Computed values

Calculations on MgHfN2 [I41/amd] with DFT-PBEsol yield a formation enthalpy of -1.64 eV/atom.